Relaxed structures from a DFT study of Ga on Si's site next to Sn on Si's site in Si (Fd-3m)

They can include metastable forms and reference structures, such as a clean host or a free molecule. Learned potentials proposed many of the starting structures, and made any amorphous part.

A periodic cell (GaSi254Sn, charge +1), relaxed in HSE06:
256
Lattice="-10.8781 10.8781 10.8781 10.8781 -10.8781 10.8781 10.8781 10.8781 -10.8781" pbc="T T T"
Si 9.518 9.52 -9.518
Si 10.883 8.165 -8.16
Si 8.158 10.878 -8.16
Si 9.525 6.81 -6.8
Si 6.799 14.948 -6.794
Si 8.146 8.159 -5.453
Si 5.441 5.446 -5.438
Si 13.596 8.157 -5.444
Si 10.876 10.878 -5.443
Si 8.16 13.592 -5.437
Si 5.445 16.282 -5.403
Si 4.089 4.089 -4.069
Si 9.521 4.081 -4.078
Si 6.797 6.803 -4.079
Si 12.233 6.798 -4.089
Si 4.077 9.518 -4.079
Si 9.495 9.522 -4.102
Si 6.787 12.237 -4.087
Si 4.075 14.936 -4.057
Si 10.841 8.152 -2.756
Si 5.441 2.721 -2.712
Si 16.316 2.721 -2.718
Si 2.717 5.445 -2.714
Si 8.152 5.437 -2.722
Si 13.583 5.426 -2.733
Si 5.436 8.16 -2.72
Si 2.72 10.877 -2.719
Si 8.141 10.877 -2.735
Si 5.438 13.584 -2.707
Si 2.721 16.303 -2.702
Si 4.078 1.361 -1.357
Si 6.798 4.08 -1.355
Si 12.233 4.07 -1.36
Si 4.081 6.801 -1.357
Si 9.509 6.796 -1.363
Si 14.955 6.781 -1.378
Si 1.362 9.517 -1.361
Si 6.795 9.519 -1.361
Si 12.181 9.529 -1.416
Si 4.077 12.23 -1.352
Si 9.492 12.243 -1.384
Si 6.794 14.958 -1.359
Si 9.525 1.359 -1.348
Si 1.361 14.95 -1.349
Si 13.431 8.07 -0.089
Si -0.002 0.001 0.001
Si 5.436 -0.003 0.001
Si 10.883 -0.002 0.006
Si 16.315 0.001 0.001
Si 2.718 2.721 0.002
Si 8.146 2.706 0.001
Si 13.596 2.715 -0.002
Si -0.002 5.44 0
Si 5.436 5.439 0.001
Si 10.842 5.404 -0.007
Si 16.304 5.442 0.013
Si 2.719 8.16 0.001
Si 8.152 8.156 -0.003
Si 0.005 10.879 -0.002
Si 5.438 10.875 0.003
Si 10.836 10.881 -0.029
Si 2.721 13.593 0.006
Si 8.151 13.599 -0.002
Si 0.013 16.329 0.001
Si 4.078 -1.359 1.359
Si 9.518 -1.36 1.361
Si 14.956 -1.36 1.361
Si 1.36 1.36 1.358
Si 6.791 1.352 1.362
Si 12.239 1.358 1.363
Si 17.678 1.358 1.358
Si -1.354 4.073 1.357
Si 4.077 4.079 1.36
Si 9.495 4.058 1.364
Si 14.953 4.069 1.364
Si 12.181 6.744 1.37
Si 1.362 6.798 1.358
Si 6.795 6.798 1.36
Si -1.349 9.523 1.364
Si 4.079 9.519 1.36
Si 9.509 9.516 1.358
Si 1.361 12.237 1.363
Si 6.796 12.239 1.36
Si -1.338 14.98 1.364
Si 4.079 14.957 1.361
Si 1.367 17.685 1.362
Si 5.438 -2.719 2.72
Si 10.877 -2.718 2.721
Si 16.314 -2.719 2.717
Si 2.719 0 2.72
Si 8.158 -0.001 2.719
Si 13.597 0 2.72
Si 0.002 2.717 2.722
Si 5.433 2.715 2.718
Si 10.876 2.716 2.719
Si 16.319 2.715 2.721
Si -2.707 5.427 2.734
Si 2.72 5.44 2.719
Si 8.141 5.424 2.718
Si 13.595 5.429 2.722
Si 10.836 8.13 2.723
Si 0.005 8.157 2.721
Si 5.438 8.162 2.717
Si -2.709 10.88 2.722
Si 2.719 10.878 2.72
Si 8.152 10.876 2.718
Si 0.003 13.599 2.719
Si 5.437 13.599 2.721
Si -2.705 16.334 2.718
Si 2.72 16.318 2.719
Si 14.957 -4.077 4.081
Si 1.36 -1.357 4.077
Si 6.8 -1.361 4.077
Si 12.238 -1.361 4.079
Si 17.669 -1.358 4.072
Si -1.361 1.359 4.077
Si 4.076 1.359 4.077
Si 9.518 1.358 4.078
Si 14.954 1.358 4.078
Si 1.361 4.08 4.077
Si 6.787 4.072 4.078
Si 12.232 4.074 4.084
Si 14.946 6.744 4.136
Si -1.351 6.799 4.084
Si 4.077 6.807 4.072
Si 9.492 6.775 4.084
Si 12.207 9.421 4.11
Si -4.024 9.529 4.136
Si 1.361 9.521 4.078
Si 6.796 9.519 4.081
Si -1.354 12.243 4.084
Si 4.081 12.238 4.079
Si -4.056 14.983 4.084
Si 1.362 14.958 4.078
Si 5.438 -5.438 5.44
Si 8.157 -2.719 5.44
Si 13.596 -2.718 5.44
Si 5.441 0.001 5.434
Si 10.881 0.003 5.436
Si 16.311 -0.002 5.434
Si 2.72 2.721 5.436
Si 8.16 2.722 5.433
Si 13.598 2.716 5.441
Si 0.005 5.437 5.441
Si 10.875 5.436 5.442
Si 5.438 5.451 5.426
Si 2.721 8.165 5.434
Si 8.151 8.157 5.44
Si 0.003 10.878 5.441
Si 5.437 10.88 5.44
Si -2.717 13.601 5.442
Si 2.716 13.595 5.436
Si -0.003 16.315 5.433
Si 13.593 8.13 5.481
Si -2.684 8.152 5.475
Si -5.41 10.882 5.481
Si 10.867 10.865 5.45
Si 6.797 -4.078 6.802
Si 12.238 -4.083 6.796
Si 4.075 -1.356 6.788
Si 9.525 -1.363 6.792
Si 1.354 1.365 6.793
Si 6.799 1.365 6.789
Si 12.239 1.358 6.799
Si -1.362 4.081 6.796
Si 4.075 4.102 6.777
Si 9.516 4.077 6.8
Si -4.076 6.796 6.808
Si 1.361 6.81 6.792
Si 6.794 6.8 6.8
Si 12.233 6.775 6.825
Si -6.797 9.516 6.808
Si -1.338 9.522 6.822
Si 4.079 9.52 6.799
Si 9.507 9.508 6.81
Si -4.055 12.243 6.825
Si 1.362 12.237 6.799
Si 6.802 12.237 6.797
Si 4.082 14.951 6.792
Si 2.717 0.002 8.148
Si 8.172 0.015 8.145
Si 5.446 2.756 8.122
Si 2.721 5.456 8.144
Si 8.156 -5.437 8.161
Si 5.426 -2.707 8.161
Si 10.876 -2.719 8.16
Si -0.004 2.723 8.155
Si 10.884 2.722 8.156
Si -2.717 5.437 8.165
Si 8.161 5.445 8.156
Si -5.437 8.156 8.165
Si 0.013 8.159 8.171
Si 5.437 8.161 8.159
Si 10.877 8.156 8.166
Si -8.157 10.876 8.165
Si -2.705 10.877 8.176
Si 2.72 10.878 8.159
Si 8.152 10.881 8.165
Si -0.002 13.592 8.157
Si 6.797 -6.796 9.52
Si 12.238 -6.801 9.515
Si 9.515 -4.078 9.52
Si 6.818 -1.358 9.499
Si 4.069 1.417 9.462
Si 9.528 1.365 9.518
Si 1.355 4.105 9.494
Si 6.802 4.088 9.515
Si -6.8 6.798 9.522
Si -1.361 6.803 9.519
Si 4.078 6.803 9.517
Si 9.517 6.8 9.523
Si -9.52 9.519 9.521
Si -4.079 9.519 9.522
Si 1.367 9.52 9.526
Si 6.795 9.516 9.521
Si 4.08 12.236 9.517
Si 5.529 0.166 10.788
Si 2.716 2.761 10.849
Si 8.157 -8.157 10.879
Si 8.156 -2.707 10.891
Si 8.194 2.756 10.871
Si -5.441 5.439 10.881
Si -0.001 5.446 10.876
Si 5.442 5.446 10.875
Si -8.156 8.162 10.879
Si -2.72 8.16 10.881
Si 2.722 8.159 10.881
Si 8.158 8.161 10.88
Si 1.331 1.388 12.138
Si 6.817 -4.097 12.24
Sn 4.14 -1.419 12.176
Si 6.854 1.417 12.248
Si -1.37 4.089 12.228
Si 4.081 4.088 12.236
Si -4.082 6.801 12.236
Si 1.358 6.801 12.238
Si 6.799 6.803 12.238
Si -0.009 2.728 13.585
Si 5.468 2.761 13.601
Si -2.725 5.444 13.6
Si 2.721 5.445 13.596
Si 5.527 -2.808 13.764
Ga 2.514 0.204 13.803
Si -1.348 1.347 14.945
Si 1.372 4.067 14.945
Si 4.178 1.389 14.986
Si -4.076 4.077 14.957
Si -6.798 6.798 14.955
Si -1.358 6.795 14.957
Si -2.714 2.716 16.313
Si 2.732 2.729 16.327
Si 0.004 5.433 16.313
Si 1.371 1.347 17.665
Si -1.356 4.075 17.673
Si 0.004 2.716 19.031
Si -1.358 1.359 20.393

A periodic cell (GaSi254Sn, net moment 1 μB), relaxed in HSE06:
256
Lattice="-10.8781 10.8781 10.8781 10.8781 -10.8781 10.8781 10.8781 10.8781 -10.8781" pbc="T T T"
Si 9.518 9.52 -9.519
Si 10.882 8.164 -8.16
Si 8.158 10.878 -8.16
Si 9.524 6.808 -6.8
Si 6.8 14.951 -6.795
Si 8.148 8.159 -5.45
Si 5.44 5.443 -5.437
Si 13.597 8.157 -5.441
Si 8.159 13.593 -5.438
Si 5.442 16.288 -5.41
Si 4.082 4.096 -4.062
Si 9.519 4.08 -4.079
Si 6.797 6.802 -4.08
Si 12.234 6.797 -4.086
Si 4.078 9.518 -4.079
Si 9.499 9.52 -4.098
Si 6.789 12.236 -4.085
Si 4.077 14.939 -4.06
Si 5.44 2.721 -2.716
Si 16.318 2.72 -2.72
Si 2.718 5.45 -2.709
Si 8.154 5.438 -2.721
Si 13.591 5.419 -2.739
Si 5.437 8.16 -2.719
Si 10.849 8.155 -2.749
Si 2.719 10.877 -2.719
Si 8.144 10.878 -2.732
Si 5.438 13.586 -2.709
Si 2.719 16.305 -2.706
Si 4.078 1.361 -1.36
Si 9.524 1.358 -1.351
Si 14.958 1.359 -1.36
Si 6.797 4.079 -1.357
Si 12.234 4.073 -1.361
Si 4.079 6.805 -1.353
Si 9.512 6.796 -1.362
Si 14.951 6.774 -1.385
Si 1.36 9.517 -1.361
Si 6.797 9.518 -1.36
Si 12.191 9.523 -1.401
Si 4.078 12.231 -1.352
Si 9.498 12.239 -1.378
Si 1.361 14.951 -1.35
Si 6.796 14.957 -1.358
Si 13.466 8.064 -0.094
Si -0.001 0.001 -0.001
Si 10.882 -0.001 0.006
Si 16.313 0.001 0.004
Si 2.718 2.72 -0.001
Si 8.148 2.708 0.001
Si 13.597 2.717 -0.001
Si -0.001 5.439 -0.001
Si 5.438 5.44 0.001
Si 10.849 5.41 -0.003
Si 16.309 5.442 0.008
Si 2.719 8.162 0.003
Si 8.156 8.158 0
Si 0.002 10.879 -0.002
Si 5.44 10.876 0.004
Si 10.85 10.885 -0.021
Si 2.72 13.593 0.006
Si 8.154 13.6 -0.001
Si 0.011 16.328 0.001
Si 4.078 -1.359 1.359
Si 9.518 -1.36 1.361
Si 14.956 -1.36 1.361
Si 1.363 1.357 1.358
Si 6.791 1.353 1.361
Si 12.239 1.359 1.362
Si 17.677 1.359 1.359
Si -1.348 4.067 1.358
Si 4.078 4.079 1.359
Si 9.499 4.061 1.362
Si 14.955 4.074 1.362
Si 1.36 6.798 1.359
Si 6.797 6.799 1.36
Si 12.191 6.758 1.365
Si -1.355 9.521 1.362
Si 4.079 9.52 1.361
Si 9.516 9.518 1.359
Si 1.36 12.236 1.362
Si 6.799 12.239 1.361
Si -1.341 14.977 1.362
Si 4.08 14.957 1.361
Si 1.367 17.684 1.361
Si 5.435 -2.716 2.72
Si 10.877 -2.72 2.72
Si 2.72 -0.001 2.72
Si 8.158 -0.001 2.719
Si 13.598 0 2.719
Si 0.007 2.713 2.721
Si 5.433 2.715 2.718
Si 10.877 2.718 2.719
Si 16.318 2.717 2.72
Si -2.7 5.419 2.726
Si 2.719 5.44 2.718
Si 8.144 5.427 2.719
Si 13.597 5.435 2.72
Si 10.85 8.138 2.727
Si 0.002 8.157 2.72
Si 5.44 8.162 2.717
Si -2.716 10.878 2.72
Si 2.719 10.877 2.719
Si 8.157 10.878 2.719
Si 0.001 13.598 2.719
Si 5.439 13.598 2.72
Si -2.708 16.331 2.719
Si 2.72 16.318 2.719
Si 4.08 -4.08 4.079
Si 9.519 -4.082 4.08
Si 14.956 -4.079 4.08
Si 1.361 -1.357 4.079
Si 6.799 -1.361 4.079
Si 12.241 -1.362 4.076
Si 17.67 -1.359 4.072
Si -1.359 1.358 4.078
Si 4.077 1.358 4.079
Si 9.519 1.359 4.078
Si 14.955 1.359 4.078
Si 1.361 4.079 4.078
Si 6.789 4.073 4.078
Si 12.235 4.078 4.082
Si -1.354 6.797 4.083
Si 4.078 6.806 4.072
Si 9.498 6.781 4.081
Si 14.952 6.758 4.126
Si 12.197 9.45 4.12
Si -4.038 9.523 4.126
Si 1.36 9.521 4.078
Si 6.799 9.519 4.08
Si -1.359 12.24 4.082
Si 4.081 12.235 4.076
Si -4.062 14.977 4.08
Si 1.361 14.957 4.078
Si 5.439 -5.439 5.44
Si 8.159 -2.72 5.44
Si 13.597 -2.72 5.44
Si -0.001 0 5.438
Si 5.44 0.001 5.437
Si 10.885 0.001 5.432
Si 16.311 -0.001 5.435
Si 2.719 2.72 5.438
Si 8.16 2.721 5.435
Si 13.598 2.718 5.44
Si 0.004 5.438 5.44
Si 5.438 5.45 5.427
Si 10.876 5.438 5.441
Si 2.72 8.164 5.435
Si 8.154 8.158 5.441
Si 0.001 10.878 5.44
Si 5.439 10.879 5.44
Si -2.719 13.6 5.441
Si 2.718 13.591 5.432
Si -0.001 16.316 5.435
Si 13.59 8.138 5.467
Si -2.691 8.155 5.468
Si -5.418 10.885 5.467
Si 10.861 10.861 5.456
Si 6.797 -4.077 6.802
Si 12.237 -4.082 6.798
Si 4.077 -1.357 6.793
Si 9.53 -1.361 6.787
Si 1.357 1.362 6.798
Si 6.8 1.363 6.793
Si 12.239 1.359 6.798
Si -1.361 4.08 6.797
Si 4.077 4.099 6.78
Si 9.517 4.078 6.799
Si -4.077 6.796 6.805
Si 1.361 6.808 6.793
Si 6.795 6.801 6.799
Si 12.236 6.781 6.819
Si -6.799 9.518 6.801
Si -1.341 9.52 6.818
Si 4.08 9.52 6.799
Si 9.501 9.516 6.816
Si -4.062 12.239 6.819
Si 1.361 12.236 6.798
Si 6.801 12.239 6.798
Si 4.08 14.946 6.787
Si 8.178 0.006 8.138
Si 5.442 2.749 8.129
Si 2.72 5.453 8.146
Si 8.158 -5.438 8.159
Si 5.431 -2.712 8.161
Si 10.877 -2.72 8.158
Si 2.719 0 8.155
Si -0.003 2.722 8.157
Si 10.882 2.721 8.157
Si -2.718 5.438 8.163
Si 8.16 5.444 8.157
Si -5.439 8.158 8.161
Si 0.011 8.159 8.169
Si 5.437 8.16 8.16
Si 10.876 8.157 8.163
Si -8.159 10.878 8.159
Si -2.708 10.878 8.173
Si 2.72 10.878 8.159
Si 8.147 10.879 8.17
Si -0.001 13.594 8.157
Si 9.519 -9.518 9.516
Si 6.797 -6.795 9.52
Si 12.237 -6.8 9.516
Si 9.514 -4.077 9.52
Si 6.824 -1.353 9.493
Si 4.074 1.407 9.477
Si 9.524 1.363 9.517
Si 1.358 4.099 9.5
Si 6.801 4.086 9.516
Si -6.799 6.798 9.52
Si -1.36 6.802 9.52
Si 4.079 6.801 9.518
Si 9.518 6.8 9.522
Si -9.52 9.519 9.518
Si -4.079 9.518 9.52
Si 1.367 9.519 9.526
Si 6.792 9.518 9.525
Si 5.533 0.132 10.783
Si 8.159 -8.158 10.878
Si 8.156 -2.712 10.886
Si 2.712 2.748 10.857
Si 8.188 2.749 10.875
Si -5.441 5.44 10.88
Si -0.002 5.443 10.877
Si 5.439 5.441 10.878
Si -8.157 8.162 10.877
Si -2.721 8.16 10.879
Si 2.721 8.158 10.882
Si 8.157 8.16 10.88
Si -5.443 10.876 10.877
Si 6.824 -4.104 12.244
Sn 4.102 -1.382 12.215
Si 1.319 1.4 12.169
Si 6.84 1.407 12.242
Si -1.377 4.096 12.235
Si 4.079 4.082 12.237
Si -4.086 6.805 12.237
Si 1.359 6.799 12.239
Si 6.799 6.8 12.238
Si -0.017 2.736 13.581
Si 5.46 2.748 13.605
Si -2.731 5.45 13.599
Si 2.719 5.44 13.597
Si 5.435 8.158 13.596
Si 5.533 -2.814 13.729
Ga 2.551 0.168 13.766
Si -1.349 1.353 14.951
Si 4.148 1.4 14.998
Si -4.077 4.079 14.958
Si 1.366 4.068 14.951
Si -2.714 2.715 16.313
Si 2.736 2.736 16.334
Si 0.004 5.433 16.313
Si 1.366 1.353 17.666
Si -1.358 4.077 17.675
Si 0.004 2.715 19.031

A periodic cell (GaSi254Sn, charge -1), relaxed in HSE06:
256
Lattice="-10.8781 10.8781 10.8781 10.8781 -10.8781 10.8781 10.8781 10.8781 -10.8781" pbc="T T T"
Si 9.518 9.518 -9.519
Si 10.88 8.161 -8.158
Si 9.517 6.8 -6.8
Si 9.514 12.236 -6.805
Si 5.44 5.449 -5.43
Si 10.877 5.439 -5.441
Si 8.15 8.16 -5.447
Si 5.438 10.878 -5.439
Si 10.869 10.88 -5.448
Si 5.438 16.288 -5.41
Si 4.079 4.095 -4.065
Si 9.517 4.079 -4.08
Si 6.797 6.806 -4.075
Si 12.236 6.798 -4.082
Si 4.078 9.519 -4.079
Si 9.504 9.519 -4.094
Si 6.799 12.236 -4.077
Si 4.079 14.938 -4.059
Si 5.438 2.72 -2.721
Si 16.317 2.721 -2.719
Si 2.72 5.448 -2.711
Si 8.156 5.439 -2.72
Si 13.599 5.42 -2.739
Si 5.438 8.163 -2.715
Si 10.858 8.161 -2.739
Si 2.717 10.877 -2.719
Si 8.16 10.878 -2.719
Si 5.439 13.585 -2.707
Si 2.719 16.315 -2.718
Si 14.958 1.361 -1.358
Si 1.366 4.075 -1.358
Si 6.796 4.078 -1.36
Si 12.235 4.077 -1.362
Si 4.079 6.805 -1.353
Si 9.515 6.797 -1.362
Si 14.954 6.776 -1.39
Si 6.8 9.52 -1.358
Si 12.215 9.516 -1.39
Si 4.077 12.231 -1.353
Si 1.359 14.958 -1.36
Si 13.498 8.06 -0.082
Si 0 0 0
Si 5.437 -0.002 0
Si 10.878 0 0.001
Si 16.315 0.001 0.002
Si 2.724 2.716 0.001
Si 8.146 2.707 0
Si 13.596 2.72 0
Si 0.009 5.431 -0.001
Si 5.438 5.439 0.001
Si 10.849 5.41 0.001
Si 2.717 8.162 0.002
Si 8.159 8.158 0
Si 5.439 10.876 0.002
Si 2.717 13.598 0.001
Si 0.019 16.336 0.001
Si 4.081 -1.357 1.361
Si 9.518 -1.359 1.361
Si 1.365 1.354 1.36
Si 6.792 1.353 1.362
Si 12.237 1.361 1.359
Si 17.675 1.361 1.359
Si -1.345 4.066 1.36
Si 4.079 4.079 1.361
Si 9.498 4.06 1.359
Si 14.958 4.079 1.359
Si 1.358 6.799 1.36
Si 6.799 6.799 1.36
Si 12.2 6.761 1.353
Si 4.078 9.521 1.358
Si 9.517 9.519 1.359
Si 1.356 12.238 1.359
Si 6.8 12.237 1.359
Si -1.333 14.984 1.356
Si 4.078 14.957 1.359
Si 1.372 17.689 1.36
Si 5.437 -2.716 2.722
Si 10.88 -2.72 2.718
Si 2.722 -0.001 2.722
Si 8.158 -0.001 2.721
Si 13.604 0.001 2.713
Si 19.032 0 2.715
Si 0.008 2.711 2.719
Si 5.438 2.719 2.722
Si 10.876 2.718 2.72
Si 16.317 2.72 2.721
Si -2.7 5.42 2.718
Si 2.719 5.441 2.718
Si 8.157 5.437 2.72
Si 13.598 5.439 2.719
Si -0.004 8.162 2.717
Si 5.439 8.166 2.713
Si 10.877 8.16 2.719
Si -2.71 10.892 2.726
Si 2.717 10.877 2.716
Si 8.159 10.879 2.721
Si -0.001 13.6 2.72
Si 5.438 13.594 2.715
Si -2.717 16.317 2.72
Si 2.721 16.319 2.72
Si 4.079 -4.079 4.081
Si 9.517 -4.077 4.078
Si 14.957 -4.081 4.079
Si 1.36 -1.36 4.081
Si 6.799 -1.359 4.083
Si 12.25 -1.36 4.067
Si 17.671 -1.36 4.073
Si 4.08 1.36 4.083
Si 9.519 1.36 4.08
Si 14.958 1.36 4.08
Si -4.077 4.077 4.082
Si 1.361 4.078 4.078
Si 6.799 4.08 4.08
Si 12.238 4.08 4.079
Si -1.357 6.798 4.081
Si 4.079 6.811 4.067
Si 9.518 6.8 4.079
Si 14.964 6.761 4.117
Si -4.049 9.516 4.102
Si 1.358 9.518 4.079
Si 6.799 9.519 4.08
Si 12.199 9.525 4.117
Si -1.35 12.234 4.089
Si 4.079 12.232 4.073
Si -4.084 14.968 4.089
Si 1.36 14.956 4.078
Si 6.797 14.953 4.073
Si 10.877 -5.437 5.439
Si 2.722 -2.717 5.443
Si 8.161 -2.72 5.439
Si 13.599 -2.72 5.437
Si 5.44 0.002 5.444
Si 10.897 -0.001 5.42
Si -2.719 2.717 5.44
Si 2.719 2.722 5.439
Si 8.155 2.716 5.443
Si 13.597 2.718 5.441
Si 0.002 5.439 5.439
Si 10.877 5.439 5.44
Si 5.438 5.458 5.42
Si 2.718 8.161 5.437
Si 8.157 8.159 5.441
Si 0.009 10.88 5.448
Si 5.438 10.878 5.439
Si -2.719 13.599 5.437
Si 2.72 13.589 5.431
Si 5.44 16.309 5.43
Si -2.7 8.161 5.459
Si 10.848 10.878 5.469
Si 9.517 -6.798 6.8
Si 6.794 -4.089 6.788
Si 12.239 -4.077 6.8
Si 4.081 -1.358 6.805
Si 9.545 -1.355 6.772
Si 1.35 1.356 6.789
Si 6.798 1.36 6.808
Si 12.237 1.36 6.798
Si -1.36 4.079 6.8
Si 4.083 4.106 6.772
Si 9.517 4.078 6.8
Si -4.077 6.797 6.802
Si 1.361 6.8 6.8
Si 6.799 6.799 6.798
Si 12.238 6.8 6.799
Si -6.799 9.519 6.799
Si -1.345 9.519 6.813
Si 4.079 9.518 6.799
Si 9.498 9.519 6.819
Si -4.081 12.237 6.795
Si 1.366 12.236 6.803
Si 6.796 12.239 6.801
Si 4.079 14.944 6.784
Si 5.452 -2.726 8.149
Si 2.712 0.014 8.149
Si 8.187 -0.018 8.129
Si 5.42 2.749 8.129
Si 10.877 -8.158 8.161
Si 8.159 -5.437 8.158
Si 10.878 -2.72 8.156
Si 0.001 2.72 8.158
Si 10.874 2.716 8.162
Si -2.719 5.439 8.161
Si 2.718 5.439 8.156
Si 8.155 5.436 8.162
Si -5.439 8.158 8.158
Si 0.008 8.16 8.168
Si 5.438 8.157 8.159
Si 10.876 8.159 8.16
Si -8.16 10.879 8.158
Si -2.72 10.878 8.157
Si 2.724 10.878 8.163
Si 8.145 10.879 8.172
Si -0.001 13.595 8.158
Si 9.516 -9.518 9.521
Si 6.797 -6.795 9.52
Si 9.528 -4.089 9.523
Si 6.849 -1.383 9.468
Si 12.234 -1.359 9.518
Si -1.356 1.359 9.52
Si 4.055 1.411 9.468
Si 9.509 1.36 9.519
Si -4.079 4.078 9.521
Si 1.35 4.09 9.523
Si 6.798 4.071 9.519
Si -6.799 6.799 9.518
Si -1.365 6.806 9.52
Si 4.08 6.796 9.518
Si 9.519 6.798 9.518
Si -9.519 9.519 9.518
Si -4.081 9.52 9.517
Si 1.365 9.519 9.525
Si 6.792 9.517 9.525
Si -6.798 12.237 9.517
Si -1.362 12.236 9.518
Ga 5.564 0.125 10.753
Si 8.158 -8.157 10.879
Si 5.437 -5.435 10.88
Si 8.168 -2.726 10.865
Si 0.004 -0.002 10.88
Si 10.873 0.002 10.877
Si -2.719 2.72 10.879
Si 2.712 2.729 10.865
Si 8.188 2.749 10.897
Si -5.44 5.439 10.879
Si -0.009 5.449 10.877
Si 5.44 5.435 10.877
Si -8.152 8.166 10.878
Si -2.724 8.163 10.879
Si 2.722 8.156 10.88
Si 8.158 8.157 10.879
Si 6.829 -4.102 12.241
Si 9.512 -1.358 12.236
Sn 4.093 -1.345 12.224
Si 1.337 1.391 12.241
Si -1.374 4.095 12.238
Si 4.081 4.073 12.236
Si -4.086 6.805 12.238
Si 1.36 6.798 12.238
Si 6.798 6.796 12.237
Si 4.081 9.517 12.236
Si 6.849 1.411 12.261
Si -0.02 2.74 13.596
Si 5.452 2.729 13.605
Si -2.729 5.448 13.597
Si 2.722 5.436 13.595
Si 5.437 8.156 13.595
Si 5.521 -2.819 13.697
Si 2.62 0.083 13.697
Si -1.363 1.363 14.96
Si 4.076 1.391 14.98
Si 1.358 4.082 14.959
Si 2.72 -2.719 16.318
Si 5.437 -0.002 16.313
Si -2.722 2.72 16.318
Si 2.721 2.74 16.337
Si 1.357 1.363 17.68
